DFT results

| Formula | Space group | Theory | ΔE<sub>f</sub> [eV per atom] |
|---|---|---|---|
| Co3Sn7 | Im-3m | r2SCAN | 0.1 |
| Bi<sub>6</sub>WO<sub>12</sub> | R-3 | r2SCAN+rVV10 | -1.6 |